Formula & Symmetry & System & Method & Remark & Result \\
\hline
2H-aluminum nitride & - & Os at the Al position (OsAl), N↑ − N↓ equivalent to 1 μB at q = 0 and 2 μB at q = -1 & DFT-r2SCAN & such values missed their lab check & photoluminescence linewidth at 0 K for recombination of a conduction-band electron with the defect in charge state 0 0.52 eV; emission bandwidth at 0 K for hole capture by a center of charge -1 0.52 eV \\
rutile titanium dioxide & - & Ru at the Ti position (RuTi), total spin moment of 3 μB in the +1 charge state and 2 μB in the 0 charge state, with a metastable structure in the +1 charge state & DD-r2SCAN & depends on the cell's size; the host also self-traps holes; such values missed their lab check & emission bandwidth at 0 K for hole capture by a center of charge 0 0.50 eV \\
α-quartz SiO2 & P3221 & Hf on Si's site next to interstitial F, net spin 1 μB at charge 0 and 0 μB at charge -1, in a metastable form at charge -1 & DFT-HSE06 & such values missed their lab check & photoluminescence linewidth at 0 K for recombination of a conduction-band electron with the defect in charge state 0 0.75 eV \\
rutile tin(IV) oxide & - & Re incorporated on the Sn sublattice, net spin 0 μB at charge +3 and 1 μB at charge +2 & DD-r2SCAN & such values missed their lab check & photoluminescence linewidth at 0 K for recombination of a conduction-band electron with the defect in charge state +3 0.51 eV \\
β-silicon nitride & - & Al–Si complex (AlSi–SiN), 3-coordinate N site, mean N–Si bond length 1.73 Å, spin-only moments 0 μB (charge +2) and 1 μB (charge +1) & HISS & it has rearranged away from the named sites; one charge is never the lowest (negative U); such values missed their lab check & photoluminescence linewidth at 0 K for recombination of a conduction-band electron with the defect in charge state +2 0.54 eV \\
β-Ga2O3 & C2/m & Nb on Ga's site, on the Ga site with 6 O neighbours at a mean 2.00 Å, net spin 0 μB at charge +2 and 1 μB at charge +1 & DFT-HSE06 & the host also self-traps holes; such values missed their lab check & emission bandwidth at 0 K for hole capture by a center of charge +1 0.55 eV \\
sphalerite zinc selenide & - & Ge at the Zn position (GeZn), N↑ − N↓ equivalent to 1 μB at q = +1 and 0 μB at q = 0 & DFT-r2SCAN & such values missed their lab check & photoluminescence linewidth at 0 K for recombination of a conduction-band electron with the defect in charge state +1 0.22 eV; emission bandwidth at 0 K for hole capture by a center of charge 0 0.19 eV \\
InGaZnO$_{4}$ (IGZO) & P2/m & Al–vacancy complex (AlZn–VIn), ordered-cation cell, In site, coordination number 6 (O), d$_{avg}$ = 2.19 Å, M = 2 μB (q = 0), M = 1 μB (q = -1) & HISS & one charge is never the lowest (negative U); the same atoms are lower as another defect; the spin is unsure; such values missed their lab check & photoluminescence linewidth at 0 K for recombination of a conduction-band electron with the defect in charge state 0 0.54 eV \\
hexagonal La2O3 & P-3m1 & Cr on La's site, net spin 3 μB at charge 0 and 4 μB at charge -1 & HISS & one vibration describes it poorly; the host also self-traps holes; such values missed their lab check & emission bandwidth at 0 K for hole capture by a center of charge -1 0.35 eV \\
monoclinic zirconia & - & Pd at the Zr position (PdZr), N↑ − N↓ equivalent to 0 μB at q = 0 and 1 μB at q = -1 & DFT-HSE06 & such values missed their lab check & photoluminescence linewidth at 0 K for recombination of a conduction-band electron with the defect in charge state 0 0.62 eV \\
α-Al2O3 & R-3c & Te on O's site, net spin 0 μB at charge +4 and 1 μB at charge +3 & DD-r2SCAN & it has rearranged away from the named sites; one charge is never the lowest (negative U); an unsure charge correction; such values missed their lab check & photoluminescence linewidth at 0 K for recombination of a conduction-band electron with the defect in charge state +4 0.67 eV; emission bandwidth at 0 K for hole capture by a center of charge +3 0.68 eV \\
zinc-blende gallium arsenide & - & Bi at the Ga position (BiGa), N↑ − N↓ equivalent to 0 μB at q = +2 and 1 μB at q = +1 & DFT-r2SCAN & such values missed their lab check & photoluminescence linewidth at 0 K for recombination of a conduction-band electron with the defect in charge state +2 0.12 eV \\